We ran LAK on r²SCAN geometries on an O atom (neighbours Ga at 1.84 Å (which has 4 O), Ga at 1.85 Å (4 O), In at 2.17 Å (3 O); 2.86 Å from the defect) at an O vacancy holding one H (charge 0; as H on metal; the missing O was bonded to 4 In; nearest metals In at 2.2 Å, In at 2.3 Å, In at 2.6 Å, In at 2.7 Å and Ga at 3.6 Å) in amorphous InGaZnO4 of low density (5.53 g/cm³) (remark: not checked against measurements; a learned potential made the glass; this form is never the stable one in HSE06) and found that its isotropic ¹⁷O hyperfine coupling is -110 MHz, its principal ¹⁷O hyperfine value (smallest in size) is -99.0 MHz, its principal ¹⁷O hyperfine value (middle in size) is -99.0 MHz and its principal ¹⁷O hyperfine value (largest in size) is -132 MHz.
When an O atom (neighbours Ga at 1.86 Å (which has 4 O), Ga at 1.88 Å (3 O), Ga at 1.95 Å (5 O); 2.89 Å from the defect) at an O vacancy holding one H (charge 0; as H on metal; the missing O was bonded to 3 Ga; nearest metals Ga at 1.7 Å, Ga at 2.5 Å, Ga at 2.7 Å, Ga at 3.2 Å and Ga at 3.7 Å) in amorphous form of Ga2O3 is calculated with r2SCAN meta-GGA (remark: not checked against measurements; a learned potential made the glass; this form is never the stable one in HSE06), the isotropic ¹⁷O hyperfine coupling is -79.6 MHz, the principal ¹⁷O hyperfine value (smallest in size) is -69.6 MHz, the principal ¹⁷O hyperfine value (middle in size) is -70.0 MHz and the principal ¹⁷O hyperfine value (largest in size) is -99.3 MHz.